Computed values

amorphous SiO2 functionalized with 4.1 Si-CH3 groups per square nanometer, reaction RuO4 → RuO4 (which only trades O with the surface, and is left with no bond to it), 1.45 nm² cell, gas at 10 Pa by transition-state theory on ωB97M-V//r²SCAN+rVV10 (remark: r2SCAN+rVV10 missed its lab check on sticking probabilities; a lower path may exist; a lower, reacted state exists; a product has no bond to the surface, and might desorb; its electronic state is in doubt; may include the release of crowding strain; one patch of a glass that a learned potential made; other bonds change too; the saddle may be that of another motion; the slab may have a lower form; with estimated vibrations) => lg(r_net / s⁻¹) per site, competing pathways excluded, T = 150 °C -25.1, lg(r_net / s⁻¹) per site, competing pathways excluded, T = 250 °C -20.3, lg(r_net / s⁻¹) per site, competing pathways excluded, T = 350 °C -17.0, lg(r_net / s⁻¹) per site, competing pathways excluded, T = 450 °C -14.5
clean Ru(0001), reaction Hf(MeCp)2Me(OMe) → C14H19HfO* + H* (by C-H scission; Hf(MeCp)2Me(OMe) = methoxo(methyl)bis(methylcyclopentadienyl)hafnium) at a full inhibitor layer of butylphosphonic acid (bound by BuPO3H2 → PC4H10O3* + ½ H2; 5.7 per nm²), less one molecule per cell,, 1.57 nm² cell, gas at 10 Pa by transition-state theory on optB88-vdW//r²SCAN+rVV10 (remark: not checked against measurements; a higher saddle may lie on the way; a product has no bond to the surface, and might desorb; an unconfirmed saddle; the reference layer relaxed to a lower form; with estimated vibrations) => lg(r_net / s⁻¹) per site, competing pathways excluded, T = 150 °C -27.7, lg(r_net / s⁻¹) per site, competing pathways excluded, T = 250 °C -23.3, lg(r_net / s⁻¹) per site, competing pathways excluded, T = 350 °C -20.3
amorphous Si3N4 with 4.3 NH2 and 4.3 NH per nm², reaction [C2H3O2]* + TiCl4 → Cl* + [C2H3O2]TiCl3 at a full inhibitor layer of acetic acid (bound by AcOH + NH2* → C2H3O2* + NH3; 4.3 per nm²), less one molecule per cell,, 1.16 nm² cell, gas at 10 Pa by transition-state theory on ωB97M-V//r²SCAN+rVV10 (remark: not checked against measurements; its edge-sharing tetrahedra may be unusually reactive; one patch of a glass that a learned potential made; the slab has a lower form; with estimated vibrations) => lg(r_net / s⁻¹) per site, competing pathways excluded, T = 150 °C -13.3, lg(r_net / s⁻¹) per site, competing pathways excluded, T = 250 °C -8.3, lg(r_net / s⁻¹) per site, competing pathways excluded, T = 350 °C -5.6
TiN(111) surface with a full O monolayer at bulk-continuation N sites, one in three O present as O-H, reaction O-H* + Ru(EtCp)(NC4H4) → O-Ru(EtCp)* + pyrrole (Ru(EtCp)(NC4H4) = (ethylcyclopentadienyl)(pyrrolyl)ruthenium), 0.93 nm² cell, gas at 10 Pa by transition-state theory on rev-vdW-DF2//r²SCAN+rVV10 (remark: this method missed its lab check on sticking probabilities; a higher saddle may lie on the way; an unconfirmed saddle) => lg(r_net / s⁻¹) per site, competing pathways excluded, T = 150 °C -6.7, lg(r_net / s⁻¹) per site, competing pathways excluded, T = 250 °C -5.6, lg(r_net / s⁻¹) per site, competing pathways excluded, T = 350 °C -4.9, lg(r_net / s⁻¹) per site, competing pathways excluded, T = 450 °C -4.3
non-crystalline HfO2 with 6.7 surface OH groups per square nanometer, reaction PhSH → SPh* + H* (by S-H scission; PhSH = benzenethiol), 1.19 nm² cell, gas at 10 Pa by transition-state theory on HSE06-D3(BJ)//r²SCAN+rVV10 (remark: r2SCAN+rVV10 missed its lab check on sticking probabilities; one patch of a glass that a learned potential made; the product can fall back, so it assumes a further step that takes 1 s; with estimated vibrations) => lg(r_net / s⁻¹) per site, competing pathways excluded, T = 150 °C 0.2, lg(r_net / s⁻¹) per site, competing pathways excluded, T = 250 °C -2.1, lg(r_net / s⁻¹) per site, competing pathways excluded, T = 350 °C -4.0, lg(r_net / s⁻¹) per site, competing pathways excluded, T = 450 °C -5.3
bare W(110), reaction Hf(MeCp)2Me(OMe) → C14H19HfO* + H* (by C-H scission; Hf(MeCp)2Me(OMe) = methoxo(methyl)bis(methylcyclopentadienyl)hafnium) at a full inhibitor layer of bis(dimethylamino)dimethylsilane (bound by SiMe2(NMe2)2 → SiC4H12N* + C2H6N*; 1.3 per nm²), 1.48 nm² cell, gas at 10 Pa by transition-state theory on rev-vdW-DF2//r²SCAN+rVV10 (remark: not checked against measurements; assumes that the H is carried off; the inhibitors move aside, over an unknown barrier; with estimated vibrations) => lg(r_net / s⁻¹) per site, competing pathways excluded, T = 150 °C -9.8, lg(r_net / s⁻¹) per site, competing pathways excluded, T = 250 °C -8.8, lg(r_net / s⁻¹) per site, competing pathways excluded, T = 350 °C -8.0
non-crystalline Al2O3 with 7.2 surface OH groups per square nanometer, reaction O-H* + MoCl5 → O-MoCl4* + HCl at a full inhibitor layer of pyrrole (bound by pyrrole + OH* → C4H4N* + H2O; 2.7 per nm²), 1.11 nm² cell, gas at 10 Pa by transition-state theory on rev-vdW-DF2//r²SCAN+rVV10 (remark: not checked against measurements; from a constrained structure, not a true saddle; one patch of a glass that a learned potential made; the separated products may be too high; the slab has a lower form; the true top may be higher; with estimated vibrations) => lg(r_net / s⁻¹) per site, competing pathways excluded, T = 250 °C 4.1, lg(r_net / s⁻¹) per site, competing pathways excluded, T = 400 °C 3.3, lg(r_net / s⁻¹) per site, competing pathways excluded, T = 550 °C 2.4
clean Cu(111), reaction AcOH → C2H3O2* + H* (by C-H scission; AcOH = acetic acid), 0.88 nm² cell, gas at 10 Pa by transition-state theory on r²SCAN+rVV10 (remark: this method missed its lab check on sticking probabilities; assumes that the H is carried off; with estimated vibrations) => lg(r_net / s⁻¹) per site, competing pathways excluded, T = 150 °C -4.9, lg(r_net / s⁻¹) per site, competing pathways excluded, T = 250 °C -3.7, lg(r_net / s⁻¹) per site, competing pathways excluded, T = 350 °C -2.9, lg(r_net / s⁻¹) per site, competing pathways excluded, T = 450 °C -2.3